Computed values

When C₂Ga₂TaTi₂ (0001) (P3̄m1) (slab: large) is calculated with RPBE, the RPBE E_ad(CO) is -0.11 eV.
We ran RPBE on Sc2Hf2ZrN5 (I4/mmm) (slab: large) (remark: −0.58 eV on another face) and found that its RPBE E_ad(CO) is -0.81 eV.
When Mg₂Rh₂Sc (0 0 1) (I4/mmm) is calculated with RPBE, the RPBE E_ad(CO) is -0.24 eV.
When the (0001) surface of Hf8Zr8C12F9 (P-3m1) (slab: large) is calculated with RPBE, the RPBE E_ad(CO) is -0.02 eV.
When the (10-1) surface of Cu3VO4 (C2/c) is calculated with RPBE (remark: relaxed again to an a axis 9% longer than its try's), the RPBE E_ad(CO) is -1.21 eV, the RPBE E_ad(H₂O) is -0.49 eV and the ΔE_CO* − ΔE_H₂O* calculated with RPBE is -0.72 eV.
We ran RPBE on AlGa₂Ni₃ (0001) (P6/mmm) and found that its RPBE E_ad(CO) is -1.43 eV.
We ran RPBE on the (100) surface of TiRh3Ga2 (Cmmm) and found that its RPBE E_ad(CO) is -1.28 eV.
We ran RPBE on AsS₃Si₂Zr₃ (0 0 1) (Pmmn) (slab: large) and found that its RPBE E_ad(CO) is -0.09 eV.
When AuCa₂Ni (1 1 1) (Amm2) is calculated with RPBE, the RPBE E_ad(CO) is -1.73 eV.
We ran RPBE on CuHf₄S₈ (1 1 0) (Pmma) and found that its RPBE E_ad(CO) is -0.47 eV.
When C₂Ge₂Nb₂Ta (0001) (P6₃/mmc) (slab: large) is calculated with RPBE, the RPBE E_ad(CO) is -0.07 eV.
We ran RPBE on Pt₅SiY (0 0 1) (P4/mmm) and found that its RPBE E_ad(CO) is -0.98 eV.
When As₁₅Ba₇GeKNi₉Ru₃Zn₄ (0 0 1) (Pmm2) (slab: large) is calculated with RPBE, the RPBE E_ad(CO) is -0.14 eV.
We ran RPBE on Hf₁₃Li₅N₁₆ (0 0 1) (P2/m) (slab: large) and found that its RPBE E_ad(CO) is -0.34 eV.
When the (001) surface of CsTi2As2O (Amm2) is calculated with RPBE, the RPBE E_ad(CO) is -0.16 eV.
When the (0001) surface of TlAs (P-3m1) is calculated with RPBE, the RPBE E_ad(CO) is -0.01 eV, the RPBE E_ad(COOH) is 0.85 eV and the ΔE_CO* − ΔE_COOH* calculated with RPBE is -0.87 eV.